calcite-type FeBO3 (R-3c), at 600 K | r2SCAN+U | lattice thermal conductivity (k_L): 8.0 W/(m·K) | lattice thermal conductivity without isotope scattering: 8.2 W/(m·K) | phonon thermal conductivity for a grain size of 100 nm: 6.4 W/(m·K) | phonon thermal diffusivity: 2.1 mm²/s | volumetric heat capacity at constant volume: 3.89 MJ/(m³ K) | heat-capacity-weighted anharmonic linewidth (% of frequency): 2.3
Ga2AlSb3 (I-4m2), 600 K | r2SCAN+rVV10 | κ_lat (a axis): 16 W/(m·K) | phonon thermal conductivity along b: 16 W/(m·K) | κ_L along c: 12 W/(m·K)
GeP2S6 (R3), 600 K | r2SCAN+rVV10 | κ_lat (a axis): 4.1 W/(m·K) | phonon thermal conductivity along b: 4.1 W/(m·K) | κ_L along c: 0.98 W/(m·K)
CuBSeS (I212121), 600 K | DFT-r2SCAN | lattice thermal conductivity (k_L): 3.2 W/(m·K) | lattice thermal conductivity without isotope scattering: 3.3 W/(m·K) | phonon thermal conductivity for a grain size of 100 nm: 2.0 W/(m·K) | phonon thermal diffusivity: 1.3 mm²/s | volumetric heat capacity at constant volume: 2.54 MJ/(m³ K) | heat-capacity-weighted anharmonic linewidth (% of frequency): 4.1